[transition-state theory on PBEsol] Mg/Rh(111) (single adatom) (remark: the same calculation in r2SCAN+rVV10 missed its lab check on barriers; only a scale, as the barrier is under 3 kT): hop frequency per pathway in the easiest direction at 100 °C = 1.9e+11 s⁻¹, hop frequency per pathway in the easiest direction at 250 °C = 4.1e+11 s⁻¹, hop frequency per pathway in the easiest direction at 400 °C = 6.2e+11 s⁻¹
[transition-state theory on RPBE with r2SCAN+rVV10's prefactor] single Mg adatom at a type-A step edge (square microfacet) of Ag(111) (remark: the same calculation in r2SCAN+rVV10 missed its lab check on barriers; the prefactor is assumed, and may be tenfold off; only a scale, as the barrier is under 3 kT): step-down rate per path via exchange with a step-edge atom at 400 °C = 1.6e+11 s⁻¹
[LAK on r2SCAN geometries] amorphous phase of In-Ga-Zn-O with 5:1:3 cation stoichiometry, In atom (bonded to 5 O; 3.57 Å from the defect) at an O vacancy holding one H (charge +1; as H on metal; the missing O was bonded to 4 In; nearest metals In at 2.0 Å, In at 2.0 Å, In at 2.3 Å, In at 3.6 Å and In at 3.6 Å) (remark: such values missed their lab check, which had only other elements; a learned potential made the glass): indium-115 quadrupolar coupling C_Q = -331 MHz
[r2SCAN+rVV10] isolated slab with 8 metal-atom layers built from bulk P21/c HfO2 in the (-101) orientation, surface loading of 5 H2O for every 35 Å² of each face (remark: the same calculation in HSE06 missed its lab check; some molecules are loosely bound and turn easily; sensitive to the arrangement of H; the k-mesh can miss a band edge): ionization energy (IE) from the bulk VBM to the mean vacuum level of the two faces = 5.95 eV